Task: estimate the HSE06-D3(BJ)//r2SCAN+rVV10 with a ωB97M-V cluster correction result for the reaction GeH3SiH3(g) → GeH3* + SiH3* (dissociative adsorption) at the two atoms of one dimer (bare Si and bare Si) on otherwise passivated Si(001)-(2×1):H surface (2.36 nm² cell) (remark: not checked against measurements).
Answer: binding energy of the reactant to the surface (negative if bound) -0.62 eV and E(product) − E(separated reactants) -2.80 eV

Task: estimate the r2SCAN+rVV10 result for the ligand transfer F* + SnCl2 → Cl* + SnFCl, which hands Cl to a top Hf atom (originally bonded to 5 F and 3 O) on fluorinated monoclinic HfO2(-111), with 18.3 F per nm² (1.31 nm² cell) (remark: not checked against measurements; the starting site has a lower form; the surface is metastable, as it has a lower form).
Answer: adsorption energy E_ads prior to reaction, with negative values for exothermic adsorption -1.15 eV and ΔE (separated reactants → separated products, most stable surface structure found) 0.67 eV

Task: estimate the r2SCAN+rVV10 result for the reaction GaCl3(g) → GaCl2* + Cl* (dissociative adsorption; GaCl2 goes to the N rest atom and Cl to the Al adatom) at an adatom and the nearest rest atom (bare Al and bare N) on AlN(000-1)-(2×2)-Al_ad, clean surface (1.00 nm² cell) (remark: not checked against measurements).
Answer: E_ads of the unreacted molecule (negative = bound) -5.31 eV

Task: estimate the r2SCAN+rVV10 result for the etch step (*Ge)(*GeH)2Ge(OH) + H2O(g) → (*Ge)(*GeH)Ge(OH)2 + *GeH2 (H2O breaking the Ge-Ge chain bond) on Ge(110), with one H on each top Ge atom (1.36 nm² cell) (remark: not checked against measurements).
Answer: adsorption energy ΔE_ads of the unreacted species (more negative = more strongly bound) -0.37 eV and energy change on forming the product from the separated reactants 0.84 eV

Task: estimate the r2SCAN+rVV10 result for the etch step *GaCl + Cl2(g) → *GaCl-Cl + Cl (on 1 As), where Cl is shared with Ga (Cl2 splitting its Cl-Cl bond; once the site has reacted with 1 Cl2) on clean GaAs(110) (1.35 nm² cell) (remark: not checked against measurements).
Answer: adsorption energy ΔE_ads of the unreacted species (more negative = more strongly bound) -0.64 eV and energy change on forming the product from the separated reactants -2.28 eV

Task: estimate the HSE06-D3(BJ)//r2SCAN+rVV10 result for the reaction O-H* + ZnEt2 → O-ZnEt* + C2H6 (first ligand exchange) on Si0.5Ge0.5(100), with OH on each dimer's Si and H on its Ge, on alternate sides of the row (1.22 nm² cell) (remark: not checked against measurements; one random arrangement of the alloy).
Answer: E_ads of the unreacted molecule (negative = bound) -0.85 eV, ΔE_rxn from the separated reactants to the separated products -1.46 eV, energy of the adsorbed products relative to the separated reactants, before desorption -1.72 eV and desorption energy of the gas-phase product 0.26 eV

Q: What does rev-vdW-DF2//r2SCAN+rVV10 give for the ligand transfer O* + BF3 → O-BF2* + F*, which hands F to a top Ti atom (originally bonded to 5 O) on bare rutile-phase TiO2(110) slab (1.15 nm² cell) (remark: not checked against measurements; sensitive to the slab's thickness)?
A: The adsorption energy E_ads prior to reaction, with negative values for exothermic adsorption is -0.80 eV, the energy of the product relative to the separated reactants is -1.27 eV and the minimum ΔE_rxn over the sites sampled (separated reactants → product) is -1.31 eV.

Q: What does rev-vdW-DF2//r2SCAN+rVV10 give for the reaction C3H8(g) → CH(CH3)2* + H* (dissociative adsorption; CH(CH3)2 goes to the In adatom and H to the In rest atom) at an adatom and the nearest rest atom (bare In and bare In) on InN(0001)-(2×2)-In_ad, clean surface (1.30 nm² cell) (remark: not checked against measurements; its electronic state is in doubt; the path was followed in a higher electronic state; the surface has already gained unpaired spins)?
A: The E_ads of the unreacted molecule (negative = bound) is -0.33 eV.

Task: estimate the HSE06-D3(BJ)//r2SCAN+rVV10 result for the etch step *Ga + *AsH2 + HCl(g) → *Ga-Cl + AsH3(g) (HCl turning AsH2 into AsH3, with its Cl going to Ga; once the site has reacted with 2 HCl) on clean In0.5Ga0.5As(110) (1.46 nm² cell) (remark: not checked against measurements; the alloy is an ordered stand-in).
Answer: adsorption energy ΔE_ads of the unreacted species (more negative = more strongly bound) -0.60 eV, ΔE (separated reactants → separated products) -0.31 eV and reaction energy before product desorption (relative to isolated reactants) -0.06 eV

Q: What does ωB97M-V//r2SCAN+rVV10 with a CCSD(T) cluster correction give for the ligand transfer O* + BBr3 → O-BBr2* + Br*, which hands Br to a top Si atom (originally bonded to 4 O) on amorphous SiO2 with 1.4 free OH per nm² (1.45 nm² cell) (remark: not checked against measurements; one patch of a glass that a learned potential made; the site is in a strained three-membered ring; the surface is metastable, as it has a lower form)?
A: The adsorption energy E_ads prior to reaction, with negative values for exothermic adsorption is -0.56 eV and the energy of the product relative to the separated reactants is -1.93 eV.

Q: What does ωB97M-V//r2SCAN+rVV10 give for the reaction O-H* + Ti(NMe2)4 → O-Ti(NMe2)3* + HNMe2 (first ligand exchange) on GaN(0001) with every top Ga atom capped, three in four by OH and one in four by H2O (1.05 nm² cell) (remark: not checked against measurements; the polar slab has an unscreened field)?
A: The E_ads of the unreacted molecule (negative = bound) is -0.82 eV.

Q: What does HSE06-D3(BJ)//r2SCAN+rVV10 give for the reaction O-H* + Ta(NMe2)5 → O-Ta(NMe2)4* + HNMe2 (first ligand exchange) on hydroxylated bixbyite In2O3(111), with 3.4 bridging OH per nm² (1.78 nm² cell) (remark: not checked against measurements)?
A: The E_ads of the unreacted molecule (negative = bound) is -1.54 eV, the ΔE_rxn from the separated reactants to the separated products is -1.68 eV and the energy of the separated products relative to the separated reactants, at the best site found is -2.18 eV.